{"compound": "full-Heusler MnRu₂Sb", "method": "LDA", "formation energy per atom [eV/atom]": 0.04}
{"compound": "Al2O3", "space_group": "R3m", "system": "+3% biaxial strain in the (0001) plane", "method": "WC", "E_strained − E_unstrained [meV/atom]": 25.68, "half-trace of the in-plane stress tensor (compression negative) [GPa]": 14.10}
{"compound": "rocksalt beryllium telluride", "method": "r2SCAN", "theoretical density [g/cc]": 5.862, "mean NN distance [Å]": 2.685, "a-axis length [Å]": 5.369, "shortest Be–X distance (X any atom) [Å]": 2.685, "experiment": "BeTe (F-43m): density = 5.09 g/cm³"}
{"compound": "Ba₄SrAu₂S₇O", "space_group": "No. 8", "system": "+3% biaxial strain in the (100) plane, other dimensions held", "method": "PET-MAD-S 1.6 (machine-learned potential)", "remark": "without LO-TO splitting", "maximum zone-center phonon frequency (no LO-TO splitting) [cm⁻¹]": 486}
{"compound": "KSnH", "space_group": "No. 11", "method": "HISS+SOC", "average volume per atom [Å^3/atom]": 27.8}
{"compound": "CaLaPb₆", "space_group": "No. 225", "method": "HSE06", "theoretical Eg [eV]": 0.00}
{"compound": "VRh₃", "space_group": "No. 194", "method": "HSEsol", "density of electronic states g(E) within roughly 0.2 eV on either side of the Fermi level [states/eV per atom]": 0.473}
{"compound": "MgScNO", "space_group": "No. 123", "system": "+2.4% uniaxial strain along [001], other dimensions held", "method": "HSE06", "theoretical minimum direct energy gap [eV]": 1.986}